Computed values

[HSE06 on r²SCAN geometries] GaAs (F-43m), As on Ga's site at the As core of the Frank partial of vacancy type, Burgers vector 1/3⟨111⟩, line along ⟨110⟩, fault plane (111), lowest core structure found, one defect per 16.0 Å of line (remark: not checked against measurements): ground-state charge of the core-segregated defect with EF at the middle of the band gap = 0.00 e, most stable charge state in the bulk with the Fermi level at mid-gap = 1 e, core-site defect level (0/-2) above bulk Ev = 1.19 eV, Fermi level above the bulk VBM at which the defect in the bulk changes between charge states +2 and +1 = 0.50 eV, Fermi level above the bulk VBM at which the defect in the bulk changes between charge states +1 and 0 = 0.86 eV